DFT results

Within hybrid DFT (HSE06), ordered Ba0.5Ca0.5AuAs in P-3m1 is found to have a calculated Eg of 0.00 eV. Within rVV10, Zr3NbS8 in R-3m is found to have an a-axis lattice constant of 7.261 Å and a unit-cell edge length c of 17.83 Å.